Calculated properties

## monoclinic Zr₂Ta₃Si₄ (P2₁/c, No. 14)
r2SCAN results
volume: 16.5 Å³ per atom

## Th6Mg23 (Fm-3m)
r2SCAN results
volume: 25.2 Å³ per atom

## CaTaGe3 (P63/mmc)
r2SCAN results
volume: 20.3 Å³ per atom

## tetragonal Fr₂AgCl₇ (I4/mmm, No. 139)
r²SCAN+rVV10 results
volume: 30.4 Å³ per atom

## orthorhombic RuIr₃Si₂ (Pmc2₁, No. 26)
r2SCAN results
volume: 13.3 Å³ per atom

## orthorhombic Ba₄InN (Cmcm, No. 63)
r²SCAN+rVV10 results
volume: 38.1 Å³ per atom

## cubic Eu₃SbBr₃ (Pm-3m, No. 221)
r²SCAN+rVV10 results
volume: 35.0 Å³ per atom

## tetragonal Zr₂MnIr₂CuAl₂ (P-4m2, No. 115)
r2SCAN results
volume: 15.8 Å³ per atom